Simulation summary

According to PBEsol, CuCo$_{3}$(100) surface (space group I4/mmm, no. 139) (7.0 Å slab) has a mean nearest-neighbour (NN) spacing of 2.390 angstrom, an extent of the slab's atomic coordinates along the surface normal of 5.352 angstrom and a shortest nearest-neighbor distance of 2.362 angstrom. According to PBE, ordered Cd$_{0.2}$Zn$_{0.8}$S(100) surface (space group I$\bar{4}$m2, no. 119) (5.9 Å slab) has a mean nearest-neighbour (NN) spacing of 2.332 angstrom, an extent of the slab's atomic coordinates along the surface normal of 4.333 angstrom and a shortest nearest-neighbor distance of 2.285 angstrom. According to PBE+D3(BJ), a 2D sheet of BiSb$_{7}$Te$_{12}$ (space group R3m, no. 160) (2-layer slab) has a mean nearest-neighbour (NN) spacing of 3.017 angstrom, a geometric thickness (center to center of the outermost atoms) of 17.46 angstrom and a mean interlayer d-spacing of 10.05 angstrom. At the PBEsol level, the (100) surface of CuSe2 (space group Pnnm) (15.0 Å film) shows a mean nearest-neighbour (NN) spacing of 2.391 angstrom, an extent of the slab's atomic coordinates along the surface normal of 14.32 angstrom and a shortest nearest-neighbor distance of 2.356 angstrom. According to PBEsol, wurtzite ZnSe(10$\bar{1}$0) surface (13.8 Å slab) has a mean nearest-neighbour (NN) spacing of 2.404 angstrom, an extent of the slab's atomic coordinates along the surface normal of 11.90 angstrom and a shortest nearest-neighbor distance of 2.325 angstrom. At the PBEsol level, Al$_{2}$GaAs$_{3}$(100) surface (space group I$\bar{4}$m2, no. 119) (8.0 Å slab) shows a mean nearest-neighbour (NN) spacing of 2.443 angstrom, an extent of the slab's atomic coordinates along the surface normal of 6.565 angstrom and a shortest nearest-neighbor distance of 2.430 angstrom. At the r2SCAN level, Al$_{2}$Ga$_{2}$P$_{3}$As(010) surface (space group Cm, no. 8) (3.9 Å slab) shows a mean nearest-neighbour (NN) spacing of 2.298 angstrom, an extent of the slab's atomic coordinates along the surface normal of 2.616 angstrom and a shortest nearest-neighbor distance of 2.276 angstrom. At the PBE level, V$_{4}$TiSi$_{3}$(101) surface (space group I4/mcm, no. 140) (6.3 Å slab) shows a mean nearest-neighbour (NN) spacing of 2.468 angstrom, an extent of the slab's atomic coordinates along the surface normal of 5.057 angstrom and a shortest nearest-neighbor distance of 2.427 angstrom. According to PBEsol, B27 TiSi(010) surface (10.9 Å slab) has a mean nearest-neighbour (NN) spacing of 2.443 angstrom, an extent of the slab's atomic coordinates along the surface normal of 9.244 angstrom and a shortest nearest-neighbor distance of 2.360 angstrom. At the PBE+D3(BJ) level, a 2D sheet of Ga$_{3}$Se$_{2}$S (space group Cm, no. 8) (2-layer slab) shows a mean nearest-neighbour (NN) spacing of 2.417 angstrom, a geometric thickness (center to center of the outermost atoms) of 12.84 angstrom and a mean interlayer d-spacing of 7.915 angstrom. At the PBEsol level, NiCoHfSi$_{2}$(100) surface (space group I$\bar{4}$m2, no. 119) (5.5 Å slab) shows a mean nearest-neighbour (NN) spacing of 2.310 angstrom, an extent of the slab's atomic coordinates along the surface normal of 4.149 angstrom and a shortest nearest-neighbor distance of 2.161 angstrom. According to PBEsol, Ge$_{3}$C(11$\bar{2}$0) surface (space group P$\bar{6}$m2, no. 187) (9.0 Å slab) has a mean nearest-neighbour (NN) spacing of 2.094 angstrom, an extent of the slab's atomic coordinates along the surface normal of 8.832 angstrom and a shortest nearest-neighbor distance of 1.354 angstrom. At the PBEsol level, AlMnVB$_{2}$(010) surface (space group Amm2, no. 38) (4.4 Å slab) (remark: doubtful) shows a mean nearest-neighbour (NN) spacing of 1.980 angstrom, an extent of the slab's atomic coordinates along the surface normal of 2.985 angstrom and a shortest nearest-neighbor distance of 1.720 angstrom. According to PBEsol, ZnMn(110) surface (space group Pm$\bar{3}$m, no. 221) (8.3 Å slab) has a mean nearest-neighbour (NN) spacing of 2.561 angstrom, an extent of the slab's atomic coordinates along the surface normal of 6.670 angstrom and a shortest nearest-neighbor distance of 2.558 angstrom. According to PBE, the (010) surface of PdNiSi2 (space group P21/m) (6.8 Å film) has a mean nearest-neighbour (NN) spacing of 2.290 angstrom, an extent of the slab's atomic coordinates along the surface normal of 4.985 angstrom and a shortest nearest-neighbor distance of 2.214 angstrom. At the PBEsol level, wolframite-type TaScO$_{4}$(001) surface (7.7 Å slab) shows a mean nearest-neighbour (NN) spacing of 1.924 angstrom, an extent of the slab's atomic coordinates along the surface normal of 6.754 angstrom and a shortest nearest-neighbor distance of 1.844 angstrom. At the PBEsol level, rock-salt SnSb(001) surface (space group Fm$\bar{3}$m, no. 225) (12.2 Å slab) shows a mean nearest-neighbour (NN) spacing of 2.953 angstrom, an extent of the slab's atomic coordinates along the surface normal of 9.918 angstrom and a shortest nearest-neighbor distance of 2.945 angstrom. According to r2SCAN, ordered In$_{0.5}$Ga$_{0.5}$N(11$\bar{2}$0) surface (space group R$\bar{3}$m, no. 166) (4.7 Å slab) has a mean nearest-neighbour (NN) spacing of 2.136 angstrom, an extent of the slab's atomic coordinates along the surface normal of 3.383 angstrom and a shortest nearest-neighbor distance of 2.076 angstrom. At the PBE level, CoFeCrSi(110) surface (space group F$\bar{4}$3m, no. 216) (8.0 Å slab) (remark: doubtful) shows a mean nearest-neighbour (NN) spacing of 2.392 angstrom, an extent of the slab's atomic coordinates along the surface normal of 6.192 angstrom and a shortest nearest-neighbor distance of 2.358 angstrom. According to PBEsol, NiAs-type VP(10$\bar{1}$0) surface (8.0 Å slab) has a mean nearest-neighbour (NN) spacing of 2.327 angstrom, an extent of the slab's atomic coordinates along the surface normal of 7.179 angstrom and a shortest nearest-neighbor distance of 2.284 angstrom. According to PBEsol, PbS$_{2}$(100) surface (space group I4/mcm, no. 140) (6.1 Å slab) has a mean nearest-neighbour (NN) spacing of 2.352 angstrom, an extent of the slab's atomic coordinates along the surface normal of 4.564 angstrom and a shortest nearest-neighbor distance of 2.064 angstrom. At the PBEsol level, the (010) surface of HfFeSi (space group Pnma) (5.9 Å film) (remark: doubtful) shows a mean nearest-neighbour (NN) spacing of 2.371 angstrom, an extent of the slab's atomic coordinates along the surface normal of 4.157 angstrom and a shortest nearest-neighbor distance of 2.260 angstrom. At the LDA level, Al$_{2}$CoRu(001) surface (space group P2$_{1}$, no. 4) (4.7 Å slab) shows a mean nearest-neighbour (NN) spacing of 2.372 angstrom, an extent of the slab's atomic coordinates along the surface normal of 3.020 angstrom and a shortest nearest-neighbor distance of 2.358 angstrom. According to PBEsol, Al$_{2}$NiPt(110) surface (space group P4/mmm, no. 123) (10.5 Å slab) has a mean nearest-neighbour (NN) spacing of 2.492 angstrom, an extent of the slab's atomic coordinates along the surface normal of 8.544 angstrom and a shortest nearest-neighbor distance of 2.391 angstrom. According to PBEsol, a slab cut parallel to the (100) plane of MgSiO$_{3}$ (thickness: approx. 10 Å, indexing: ordered cell, substitution: Ti for outermost Si) has a mean nearest-neighbour (NN) spacing of 1.823 angstrom, a geometric thickness (center to center of the outermost atoms) of 9.482 angstrom and a distance from a substituted site to the nearest host atom in the film of 1.765 angstrom. At the PBE level, Al$_{2}$CuAg$_{2}$(010) surface (space group Immm, no. 71) (3.9 Å slab) shows a mean nearest-neighbour (NN) spacing of 2.614 angstrom, an extent of the slab's atomic coordinates along the surface normal of 2.325 angstrom and a shortest nearest-neighbor distance of 2.546 angstrom. According to PBEsol, the (010) surface of Pd2SiGe (space group Pmc21) (6.2 Å film) has a mean nearest-neighbour (NN) spacing of 2.412 angstrom, an extent of the slab's atomic coordinates along the surface normal of 4.966 angstrom and a shortest nearest-neighbor distance of 2.342 angstrom. According to PBEsol, RhTe$_{2}$(100) surface (space group Pnnm, no. 58) (8.1 Å slab) has a mean nearest-neighbour (NN) spacing of 2.549 angstrom, an extent of the slab's atomic coordinates along the surface normal of 7.555 angstrom and a shortest nearest-neighbor distance of 2.507 angstrom. According to r2SCAN+D3(BJ), a sheet of BiTeCl (space group P63mc) (3 layers) has a mean nearest-neighbour (NN) spacing of 2.968 angstrom, a geometric thickness (center to center of the outermost atoms) of 16.00 angstrom and a mean interlayer d-spacing of 6.323 angstrom. According to PBE, the (010) surface of Ni2GeSi (space group P21/m) (5.1 Å film) has a mean nearest-neighbour (NN) spacing of 2.281 angstrom, an extent of the slab's atomic coordinates along the surface normal of 3.432 angstrom and a shortest nearest-neighbor distance of 2.251 angstrom. According to LDA, the (10-10) surface of NiAs-type MoN (space group P63/mmc) (10.0 Å film) has a mean nearest-neighbour (NN) spacing of 2.102 angstrom, an extent of the slab's atomic coordinates along the surface normal of 8.761 angstrom and a shortest nearest-neighbor distance of 2.082 angstrom. At the PBEsol level, Cd$_{4}$MgSe$_{2}$Te$_{3}$(100) surface (space group I$\bar{4}$m2, no. 119) (9.0 Å slab) shows a mean nearest-neighbour (NN) spacing of 2.670 angstrom, an extent of the slab's atomic coordinates along the surface normal of 7.609 angstrom and a shortest nearest-neighbor distance of 2.534 angstrom.